Computed values

Formula, Symmetry, System, Theory, Remark, Result
WO3, P4/nmm, "Nb replacing W, doped with 25% niobium", DFT (r2SCAN), doubtful, c 3.918 Å
CoNi4Si5, Cmmm, -, BLYP, doubtful: it includes the strain energy of another functional's geometry, formation energy from the elements 0.0 eV per atom
LaCuOSe(100) surface, P4/nmm, 8.1 Å thin film, PBE+D3, -, electron affinity 2.2 eV
TlBiSSe, C2/m, -, DFT (PBE), -, V/N 29 Å³/atom